DFT results

Calculations on ditantalum nitride in P4$_2$/mnm with r2SCAN yield a magnetic moment of 0.00 μ_B/atom.

With a photodiode's simulation (drift-diffusion, with HSE06's gap and carriers and r2SCAN+rVV10's spectrum), we obtain for RuAs$_4$ in P2$_1$/c (wavelength: 980, thickness: 1000, diameter: 20, bias: 1, gap: HSE06, bands: hse06) a photodiode 3 dB bandwidth of 13.88 GHz, a QE (λ = 980 nm) of 100 %, a η × f$_{3dB}$ of 13.87 GHz and a photocurrent density at saturation of 1217.7 A/cm².

Calculations on Sr$_5$Ca$_4$MgTe$_{10}$ in R$\bar{3}$m with r2SCAN yield a ΔE$_f$ of -1.87 eV/atom.

With HSE06, we obtain for SrLaNb$_2$O$_3$N$_3$ in Pm a magnetic moment of 0.00 μ_B/atom.

Calculations on BaLa$_2$ZnTe$_5$ in I4/mcm (temperature: 300) with Boltzmann equation in r2SCAN yield a lattice thermal conductivity (κ$_{xx}$ + κ$_{yy}$ + κ$_{zz}$)/3 at 300 K (r2SCAN, BTE) of 0.42 W/(m·K), a κ$_{lat}$ along the lowest-conductivity axis (T = 300 K, BTE, r²SCAN) of 0.35 W/(m·K), a κ$_{ph}$ anisotropy ratio (max/min, 300 K, r2SCAN-BTE) of 1.29, an average relative linewidth ⟨Γ/ω⟩ at 300 K from the r2SCAN phonon Boltzmann equation of 7.32 % and a wave-like tunneling fraction of the lattice thermal conductivity at 300 K from the Boltzmann transport equation with r2SCAN of 40.49 %.

Calculations on Ni$_{10}$Ge$_3$O$_{16}$ in R$\bar{3}$m with r2SCAN+U yield a shear modulus μ of 96 GPa and an elastic modulus of 248 GPa.

Calculations on Li$_2$PdSi in F$\bar{4}$3m (spin-orbit: if heavy) with phonons alone in r2SCAN, at 300 K yield a ρ$_{ph}$(300 K) of 9.24 μΩ cm and a conduction-electron mean free path at 300 K calculated with r2SCAN plus any correction for spin-orbit interaction of 9.2 nm.

With r2SCAN+U, we obtain for Na$_6$Cu$_3$Ti$_2$GeO$_{12}$ in C2/m a frequency of the softest optical mode at the Brillouin-zone center of 129 cm^-1.

Calculations on Zr$_2$Nb$_2$In in P4/nmm with PBEsol yield a ΔE$_f$ of -0.14 eV/atom.

With r2SCAN, we obtain for RbMoSbO$_6$ in P4$_1$ (temperature: 300) a phonon thermal conductivity κ$_{ph}$ in the direction where it is highest, from the Boltzmann equation with r2SCAN at 300 K of 1.61 W/(m·K), a direction-averaged phonon thermal conductivity of the isotopically pure crystal at 300 K from the Boltzmann transport equation with r2SCAN of 1.48 W/(m·K), a four-phonon contribution to the total scattering rate of heat-carrying phonons at 300 K (BTE, r2SCAN) of 10.0 %, a Λ at κ$_{cum}$/κ$_L$ = 0.5 (r2SCAN phonon BTE, 300 K) of 3.1 nm, a lattice thermal conductivity κ$_a$ at 300 K from r2SCAN BTE calculations of 1.36 W/(m·K) and a lattice contribution to the thermal conductivity along b at 300 K (Boltzmann transport, r2SCAN meta-GGA) of 1.36 W/(m·K).

Calculations on wurtzite aluminum nitride in P6$_3$mc with r2SCAN+rVV10 yield a K$_0$ of 212 GPa. As measured, AlN (P63mc) has a bulk modulus of 201 GPa (ceramic, hot pressed, 1% porosity).

With r2SCAN, we obtain for Zn$_2$Be$_{11}$S$_{12}$ in C2 a magnetic moment of 0.00 μ_B/atom.